With BLYP+D3(BJ), we obtain for SnSiO3 (space group R3m) (remark: doubtful) an electron effective mass of 0.31 m_e.

With r2SCAN meta-GGA, we obtain for trigonal strontium metavanadate (SrV2O6) (space group No. 162) (remark: doubtful) an electron effective mass of 1.74 m_e.

With TM, we obtain for monoclinic calcium disulfide (CaS2) (space group No. 15) (remark: doubtful) an electron effective mass of 0.35 m_e.

Calculations on orthorhombic Cl2O2Se (space group No. 43) (at 2 GPa) with BLYP+D3(BJ) (remark: doubtful: it relaxed to a cell whose proportions differ from the given one's by over 8%) yield an electron effective mass of 0.51 m_e.

Calculations on orthorhombic C10H4F2O2S (space group No. 62) (at 3 GPa) with rVV10 yield an electron effective mass of 2.04 m_e.

With LDA+U, we obtain for orthorhombic MgO3V (space group No. 63) (-2% biaxial strain in the (010) plane) an electron effective mass of 2.30 m_e.

Calculations on PdTe2Br6 (space group P-1) with r²SCAN+D3(BJ) yield an electron effective mass of 0.78 m_e.

With WC, we obtain for monoclinic Cs2H4InK (space group No. 8) an electron effective mass of 0.56 m_e.

With r2SCAN meta-GGA, we obtain for trigonal SiSn (space group No. 156) an electron effective mass of 0.13 m_e.

With HSE06 hybrid DFT, we obtain for rhombohedral Ge2N8SiSn3 (space group No. 160) (+1% uniaxial strain along [1-100]) an electron effective mass of 0.24 m_e.

With TASK, we obtain for monoclinic HgK2S4Sn (space group No. 5) an electron effective mass of 0.60 m_e.

With HSE06 hybrid DFT, we obtain for rhombohedral CaHMgP (space group No. 166) (-1% biaxial strain in the (0001) plane) an electron effective mass of 0.50 m_e.

Calculations on monoclinic BiHf2NaO6 (space group No. 12) (on the lattice of NaBiTi2O6) with r2SCAN meta-GGA yield an electron effective mass of 1.34 m_e.

Calculations on trigonal BN2Sc (space group No. 156) with MGGAC (remark: doubtful) yield an electron effective mass of 0.99 m_e.

Calculations on triclinic Al4BrClI2Se4 (space group No. 1) with DFT-LDA (remark: doubtful) yield an electron effective mass of 0.44 m_e.

With rVV10, we obtain for Kr (space group Fm-3m) (at 8 GPa) an electron effective mass of 0.33 m_e. Experiment gives Kr (solid, Fm-3m) at ambient pressure an electron mass of 0.5 m_e (from Wannier series of methyl iodide impurity, impurity absorption spectra).

Calculations on orthorhombic lead tetroxide (Pb3O4) (space group No. 55) (+1% biaxial strain in the (001) plane) with HSE06 hybrid DFT yield an electron effective mass of 0.48 m_e.

Calculations on tetragonal Cs2IN3 (space group No. 127) (on the lattice of Cs2N3Br) with TASK yield an electron effective mass of 0.84 m_e.

With r2SCAN meta-GGA, we obtain for trigonal Cs3Na3Sb2 (space group No. 156) an electron effective mass of 0.17 m_e.

With DFT (PBEsol), we obtain for MgCu2SiSe4 (space group Pmn21) (+4.5% biaxial strain in the (010) plane, other dimensions held) an electron effective mass of 0.09 m_e.

With r2SCAN meta-GGA, we obtain for PbMgYTaO6 (space group F-43m) an electron effective mass of 0.81 m_e.

With DFT-LDA, we obtain for C4Br4S3 (space group P-1) (+1.5% biaxial strain in the (010) plane, other dimensions held) an electron effective mass of 1.79 m_e.

With DFT-LDA, we obtain for a sheet of InGa2TeSe2 (+2% uniaxial strain in its plane, at right angles to a shortest lattice vector) an electron effective mass of 0.15 m_e.

With rVV10, we obtain for C6H12Se2 (space group P-1) an electron effective mass of 2.53 m_e.

Calculations on monoclinic Al4As8Ga3In (space group No. 5) (at 3 GPa) with HSE06 hybrid DFT yield an electron effective mass of 0.19 m_e.

With r2SCAN meta-GGA, we obtain for cubic monosilane (SiH4) (space group No. 217) (at 1 GPa) an electron effective mass of 0.82 m_e.

With HSEsol, we obtain for monoclinic Au2CdGeS3Se (space group No. 8) an electron effective mass of 0.24 m_e.

With rev-vdW-DF2, we obtain for tetragonal CdMnS2 (space group No. 115) (remark: not the ground state) an electron effective mass of 0.19 m_e.

With PBEsol+D3(BJ), we obtain for SnCd3S4 (space group Pm) an electron effective mass of 0.34 m_e.

With r2SCAN meta-GGA, we obtain for tetragonal Ba4CaO5 (space group No. 87) (remark: doubtful) an electron effective mass of 0.56 m_e.

With r2SCAN meta-GGA, we obtain for orthorhombic Mn2PbSTe2 (space group No. 44) (remark: not the ground state) an electron effective mass of 1.35 m_e.

Calculations on monoclinic C2I6La6Si (space group No. 12) with vdW-DF-C09 (remark: doubtful) yield an electron effective mass of 0.52 m_e.